Calculations on the reaction Hf(NEtMe)4 → HfC12H32N4(H)* (in which the surface's O-H bond parts, with what it took from the surface in brackets; Hf(NEtMe)4 = tetrakis(ethylmethylamido)hafnium) at a full inhibitor layer of acetylacetone (enol) (bound by Hacac + OH* → C5H7O2* + H2O; 3.3 per nm²), less one molecule per cell, on a-HfO₂ with an OH site density of 6.7 sites/nm² (lateral cell area 1.19 nm², under 10 Pa of gas) with transition-state theory on ωB97M-V//r²SCAN+rVV10 (remark: not checked against measurements; a product has no bond to the surface, and might desorb; crowded by its periodic images; one patch of a glass that a learned potential made; the product can fall back, so it assumes a further step that takes 1 s; with estimated vibrations) yield a log10(r_net / s⁻¹) per site at 150 °C, competing reactions neglected of -19.8, a log10(r_net / s⁻¹) per site at 250 °C, competing reactions neglected of -19.5 and a log10(r_net / s⁻¹) per site at 350 °C, competing reactions neglected of -19.3.
With transition-state theory on rev-vdW-DF2//r²SCAN+rVV10, we obtain for the reaction [C6H5O]* + MoO2Cl2 → Cl* + [C6H5O]MoO2Cl at a full inhibitor layer of phenol (bound by phenol + OH* → C6H5O* + H2O; 4.1 per nm²), less one molecule per cell, on amorphous SiO2 with 4.1 OH per nm² (1.45 nm² cell, gas at 10 Pa) (remark: not checked against measurements; one patch of a glass that a learned potential made; the slab has a lower form; with estimated vibrations) a log10(r_net / s⁻¹) per site at 250 °C, competing reactions neglected of -14.8, a log10(r_net / s⁻¹) per site at 400 °C, competing reactions neglected of -11.7 and a log10(r_net / s⁻¹) per site at 550 °C, competing reactions neglected of -9.7.